First-principles data

WC predicts that Au-site Ag (AgAu) (next to 12 Au) in PdAu₇ intermetallic in Fm3̄m (x_Ag = 3.57%) (remark: doubtful: the k-mesh, or the interpolation on it, may be too coarse) has an electronic density of states near the Fermi level (within about 0.4 eV) of 0.284 states/eV per atom.

DFT-PBEsol gives Cu-site Pd (PdCu) in NbRh₂Cu intermetallic in P4/mmm (1 of 8 replaced) an electronic density of states near the Fermi level (within about 0.4 eV) of 0.321 states/eV per atom.